{"formula": "trigonal Pt₅S₃Se₅Te₂", "sg": "P3m1", "xc": "HSE06+D3(BJ)", "N(E) within ~0.4 eV of EF [states/eV per atom]": 0.141}